Calculated properties

## BiRe2O6 [C2/c]
r2SCAN results
average interband ε_2 from 800 to 2500 nm: 12.6
mean absorption cross section per unit volume of a small sphere in water at wavelengths from 700 to 1350 nm: 11.93 μm² per μm³
mean absorption cross section per unit volume of a small sphere in water at wavelengths from 400 to 700 nm: 13.8 μm² per μm³

## Zr8C5 [R-3m]
r2SCAN results
average interband ε_2 from 800 to 2500 nm: 28.4
mean absorption cross section per unit volume of a small sphere in water at wavelengths from 700 to 1350 nm: 7.35 μm² per μm³
mean absorption cross section per unit volume of a small sphere in water at wavelengths from 400 to 700 nm: 16.1 μm² per μm³

## Sc2SbTe [R-3m]
r2SCAN results
average interband ε_2 from 800 to 2500 nm: 5.6
mean absorption cross section per unit volume of a small sphere in water at wavelengths from 700 to 1350 nm: 10.8 μm² per μm³
mean absorption cross section per unit volume of a small sphere in water at wavelengths from 400 to 700 nm: 13.0 μm² per μm³

## Tb2Cr2C3 [C2/m]
r2SCAN results
average interband ε_2 from 800 to 2500 nm: 24.9
mean absorption cross section per unit volume of a small sphere in water at wavelengths from 700 to 1350 nm: 7.1 μm² per μm³
mean absorption cross section per unit volume of a small sphere in water at wavelengths from 400 to 700 nm: 14.4 μm² per μm³

## Ti5Ru [C2/m]
r2SCAN results
average interband ε_2 from 800 to 2500 nm: 35.7
mean absorption cross section per unit volume of a small sphere in water at wavelengths from 700 to 1350 nm: 4.5 μm² per μm³
mean absorption cross section per unit volume of a small sphere in water at wavelengths from 400 to 700 nm: 10.6 μm² per μm³

## Hf2Se (dihafnium selenide) [P6_3/mmc]
r²SCAN+rVV10 results
average interband ε_2 from 800 to 2500 nm: 10.8
mean absorption cross section per unit volume of a small sphere in water at wavelengths from 700 to 1350 nm: 3.5 μm² per μm³
mean absorption cross section per unit volume of a small sphere in water at wavelengths from 400 to 700 nm: 11.1 μm² per μm³

## Fe4Ni3 [I4/mmm]
r2SCAN results
average interband ε_2 from 800 to 2500 nm: 16.8
mean absorption cross section per unit volume of a small sphere in water at wavelengths from 700 to 1350 nm: 5.6 μm² per μm³
mean absorption cross section per unit volume of a small sphere in water at wavelengths from 400 to 700 nm: 13.4 μm² per μm³

## Zr5GeSb3 [P63/mcm]
r2SCAN results
average interband ε_2 from 800 to 2500 nm: 43.1
mean absorption cross section per unit volume of a small sphere in water at wavelengths from 700 to 1350 nm: 4.3 μm² per μm³
mean absorption cross section per unit volume of a small sphere in water at wavelengths from 400 to 700 nm: 15.5 μm² per μm³

## Ta5Mo4Fe [P4/mmm]
r2SCAN results
average interband ε_2 from 800 to 2500 nm: 46.4
mean absorption cross section per unit volume of a small sphere in water at wavelengths from 700 to 1350 nm: 4.305 μm² per μm³
mean absorption cross section per unit volume of a small sphere in water at wavelengths from 400 to 700 nm: 12.7 μm² per μm³

## Sc4As3S [Cmmm]
r2SCAN results
average interband ε_2 from 800 to 2500 nm: 3.97
mean absorption cross section per unit volume of a small sphere in water at wavelengths from 700 to 1350 nm: 8.5 μm² per μm³
mean absorption cross section per unit volume of a small sphere in water at wavelengths from 400 to 700 nm: 12.2 μm² per μm³

## perovskite CaRhO3
r2SCAN results
average interband ε_2 from 800 to 2500 nm: 6.0
mean absorption cross section per unit volume of a small sphere in water at wavelengths from 700 to 1350 nm: 4.8 μm² per μm³
mean absorption cross section per unit volume of a small sphere in water at wavelengths from 400 to 700 nm: 19.8 μm² per μm³

## Ti5Al3C [P6_3/mcm]
r2SCAN results
average interband ε_2 from 800 to 2500 nm: 37.1
mean absorption cross section per unit volume of a small sphere in water at wavelengths from 700 to 1350 nm: 4.6 μm² per μm³
mean absorption cross section per unit volume of a small sphere in water at wavelengths from 400 to 700 nm: 18.3 μm² per μm³